DFT results

substitutional Se at the Σ5(310)[001] symmetric tilt grain boundary in fcc Cu (one Se atom per 0.20 nm² of GB area, tension normal to the GB at 0 K, lateral lattice parameters fixed, 40-site bicrystal, minimum width 3.6 Å, GB spacing 12 Å, strain relative to the length of the clean bicrystal) was studied in r²SCAN, where its distance between the Cu-Cu neighbours that the load stretches most (at the highest stress) equals 3.55 Å, its radius of the largest void, to the nearest nucleus (at the highest stress) equals 2.2 Å and its largest lateral slip between neighbouring atoms (at the highest stress) equals 0.2 Å.